DFT results

r2SCAN+rVV10 gives the band of the antisymmetric deformation of CH3 bonded to C (2 modes per cell) at the reacting site after the step O-H* + Ru(EtCp)(dmpd) → O-Ru(EtCp)* + Hdmpd (dmpd = 2,4-dimethylpentadienyl) on hydroxylated (101) face of α-cristobalite SiO2 with 4.9 OH nm⁻² present as single silanols (cell area 1.6 nm²) (remark: such values missed their lab check in r2SCAN+rVV10; the product may have lower forms) a lowest harmonic normal-mode frequency within the band of 1485 cm^-1 and a maximum harmonic wavenumber among the band's modes of 1501 cm^-1.
r2SCAN+rVV10 gives the band of the bend of SiH bonded to three Si (2 modes per cell) at the reacting site before the step N-H* + SiMe3(NMe2) → N-SiMe3* + HNMe2 on Si(100)-(2×1):H,NH2 (one of each per dimer, NH2 at the same end of every dimer in a row) (cell area 1.2 nm²) a lowest harmonic normal-mode frequency within the band of 608 cm^-1 and a maximum harmonic wavenumber among the band's modes of 624 cm^-1.